DFT results

At the HSE06 level, FeLa2Te in R-3m shows a calculated band gap of 0.00 eV.
At the HSE12s level, B3MoV in Cmcm shows a calculated band gap of 0.00 eV.